Simulation summary

HISS run on an O vacancy near the interface of Hf0.5Zr0.5O2/SiO2 on Si(001), 0.9 Å into the amorphous Hf0.5Zr0.5O2 from interface 3, the second interface of SiO2 with Hf0.5Zr0.5O2, at a site bonded to 1 Si + 2 Zr (remark: one site in one model; shallow levels aren't counted; includes a wider rearrangement of the stack; a lower structure may be missing) finished: stable charge state at the Si VBM = 2 e, equilibrium defect charge for the Fermi level at EC of Si = 0.00 e